Calculations on a (10-10) slab of BaSr (approximately 11 Å thick, with Cs on the outermost Ba sites) with r2SCAN yield a work function of 2.13 eV.

With r²SCAN+SOC, we obtain for Ta substituting for Nb in NbMo5 (space group C2/m) (1 in 6) (remark: doubtful: it includes the strain energy of another functional's geometry) a substitution energy of -0.17 eV.

Calculations on cubic ZnO2 (zinc dioxide) (space group #205) with PBEsol yield a volume of 9.7 Å^3/atom.

With SG4, we obtain for monoclinic Sc8PdCu2(110) (space group #12) (13.4 Å thick layer) (remark: doubtful: it includes the strain energy of another functional's geometry) a surface formation energy of 1.59 J/m².

Calculations on a phosphorus substitutional on carbon (P_{C}) (site 2 of 2) in cubic Si8C7Ge (space group #216) (1 of 28 replaced) with rVV10 (remark: doubtful: it includes the strain energy of another functional's geometry) yield a substitution energy of 0.73 eV.

Calculations on orthorhombic NiAu6Cu5(001) (space group #71) (11.9 Å thick layer) with HSE03 yield a calculated VBM–CBM gap of 0.00 eV.

With r2SCAN, we obtain for the neutral oxygen self-interstitial (O_{i}) in cubic BeO (beryllium monoxide) (space group #223) (O-rich environment, 48 atoms per supercell) a ΔE_f of 1.84 eV.

Calculations on the (10-10) surface of MgPdF6 (space group R-3) (7.2 Å film) with SG4 (remark: doubtful: it includes the strain energy of another functional's geometry) yield a surface formation energy of 1.03 J/m².